Calculated properties

formula; symmetry; case; measured; functional; remark; result
InGa2AsSb2; P3m1; Te(Sb) (next to 1 Ga and 3 In), substitution level 1/8; -; BLYP; doubtful: it includes the strain energy of another functional's geometry; substitution energy E_sub -0.5 eV
SrMg2 Laves phase; -; -; a = 6.439, c = 10.494 Å (MgZn2 type (C14)); GGA-PBEsol; -; "a-axis lattice constant 6.422 Å; cell parameter along the c axis 10.23 Å"
(0 1 0) BiSbSeTe2 surface; Cm; 8.5 Å thick film; -; LAK; -; electron affinity χ 4.1 eV
NaCl-type hafnium monocarbide; -; Nb(Hf), 6.25% Nb-doped; -; DFT-LDA; -; DOS near E_F (about ±0.4 eV) 0.158 states/eV per atom